Computed values

| formula | space group | method | remark | result | expt. |
|---|---|---|---|---|---|
| Cs2PdF6 | Fm-3m | r²SCAN | - | phonon cutoff frequency 615 cm^-1; highest zone-center longitudinal optical phonon frequency 615 cm^-1; DOS-weighted average phonon frequency ωav 239 cm^-1; equivalent Debye temperature for the first phonon frequency moment 458 K; max. phononic bandgap width 244 cm^-1; zero-point vibrational energy 44.4 meV per atom | - |
| K2PtF6 | P-3m1 | r²SCAN | - | phonon cutoff frequency 615 cm^-1; highest zone-center longitudinal optical phonon frequency 614 cm^-1; DOS-weighted average phonon frequency ωav 252 cm^-1; equivalent Debye temperature for the first phonon frequency moment 484 K; max. phononic bandgap width 252 cm^-1; zero-point vibrational energy 46.9 meV per atom | - |
| ordered InAs0.25P0.75 | P-43m | r²SCAN+rVV10 | - | phonon cutoff frequency 338 cm^-1; highest zone-center longitudinal optical phonon frequency 333 cm^-1; DOS-weighted average phonon frequency ωav 192 cm^-1; equivalent Debye temperature for the first phonon frequency moment 368 K; max. phononic bandgap width 67 cm^-1; zero-point vibrational energy 35.6 meV per atom | - |
| BaZrSi2O7 | P21/c | r²SCAN | - | phonon cutoff frequency 1096 cm^-1; highest zone-center longitudinal optical phonon frequency 1096 cm^-1; DOS-weighted average phonon frequency ωav 444 cm^-1; equivalent Debye temperature for the first phonon frequency moment 851 K; max. phononic bandgap width 133 cm^-1; zero-point vibrational energy 82.5 meV per atom | - |
| tetragonal perovskite TiSnO3 | P4mm | r²SCAN | - | phonon cutoff frequency 931 cm^-1; highest zone-center longitudinal optical phonon frequency 917 cm^-1; DOS-weighted average phonon frequency ωav 316 cm^-1; equivalent Debye temperature for the first phonon frequency moment 606 K; max. phononic bandgap width 78 cm^-1; zero-point vibrational energy 58.8 meV per atom | - |
| Na2Ti3O7 | P21/m | r²SCAN | - | phonon cutoff frequency 955 cm^-1; highest zone-center longitudinal optical phonon frequency 955 cm^-1; DOS-weighted average phonon frequency ωav 358 cm^-1; equivalent Debye temperature for the first phonon frequency moment 687 K; max. phononic bandgap width 12 cm^-1; zero-point vibrational energy 66.6 meV per atom | - |
| Ag2CrSe2F | Pmmn | r²SCAN | has imaginary modes; may be too low, without LO-TO splitting | phonon cutoff frequency 271 cm^-1 | - |
| KCa(CO3)F | P-6m2 | r²SCAN | - | phonon cutoff frequency 1557 cm^-1; highest zone-center longitudinal optical phonon frequency 1557 cm^-1; DOS-weighted average phonon frequency ωav 431 cm^-1; equivalent Debye temperature for the first phonon frequency moment 827 K; max. phononic bandgap width 369 cm^-1; zero-point vibrational energy 80.2 meV per atom | - |
| InAl2As3 | Cc | r²SCAN+rVV10 | - | phonon cutoff frequency 384 cm^-1; highest zone-center longitudinal optical phonon frequency 384 cm^-1; DOS-weighted average phonon frequency ωav 209 cm^-1; equivalent Debye temperature for the first phonon frequency moment 401 K; max. phononic bandgap width 98 cm^-1; zero-point vibrational energy 38.9 meV per atom | - |
| CePtIn | P-62m | r²SCAN | - | phonon cutoff frequency 169 cm^-1; DOS-weighted average phonon frequency ωav 98 cm^-1; equivalent Debye temperature for the first phonon frequency moment 188 K; max. phononic bandgap width 0 cm^-1; zero-point vibrational energy 18.3 meV per atom; specific heat at constant volume at 298 K 0.163 kJ/(kg K) | - |
| PtGeS | Pca21 | r²SCAN | - | phonon cutoff frequency 369 cm^-1; DOS-weighted average phonon frequency ωav 222 cm^-1; equivalent Debye temperature for the first phonon frequency moment 425 K; max. phononic bandgap width 17 cm^-1; zero-point vibrational energy 41.2 meV per atom; specific heat at constant volume at 298 K 0.224 kJ/(kg K) | - |
| PdSO3 | P21/m | r²SCAN+rVV10 | - | phonon cutoff frequency 1157 cm^-1; highest zone-center longitudinal optical phonon frequency 1157 cm^-1; DOS-weighted average phonon frequency ωav 451 cm^-1; equivalent Debye temperature for the first phonon frequency moment 866 K; max. phononic bandgap width 265 cm^-1; zero-point vibrational energy 84.0 meV per atom | - |
| La2SiO5 | P21/c | r²SCAN | - | phonon cutoff frequency 1024 cm^-1; highest zone-center longitudinal optical phonon frequency 1023 cm^-1; DOS-weighted average phonon frequency ωav 375 cm^-1; equivalent Debye temperature for the first phonon frequency moment 720 K; max. phononic bandgap width 277 cm^-1; zero-point vibrational energy 69.8 meV per atom | - |
| Mg2Ni3O8 | C2/m | r²SCAN+U | - | phonon cutoff frequency 741 cm^-1; highest zone-center longitudinal optical phonon frequency 726 cm^-1; DOS-weighted average phonon frequency ωav 443 cm^-1; equivalent Debye temperature for the first phonon frequency moment 849 K; max. phononic bandgap width 0 cm^-1; zero-point vibrational energy 82.3 meV per atom | - |
| Ni3S4 | Fd-3m | r²SCAN | - | phonon cutoff frequency 407 cm^-1; DOS-weighted average phonon frequency ωav 255 cm^-1; equivalent Debye temperature for the first phonon frequency moment 488 K; max. phononic bandgap width 7 cm^-1; zero-point vibrational energy 47.4 meV per atom; specific heat at constant volume at 298 K 0.501 kJ/(kg K) | - |
| hcp Ag | P63/mmc | r²SCAN | - | phonon cutoff frequency 163 cm^-1; DOS-weighted average phonon frequency ωav 105 cm^-1; equivalent Debye temperature for the first phonon frequency moment 202 K; max. phononic bandgap width 0 cm^-1; zero-point vibrational energy 19.6 meV per atom; specific heat at constant volume at 298 K 0.226 kJ/(kg K) | Ag (Fm-3m): Debye temperature = 220 K (approximate, rounded value) |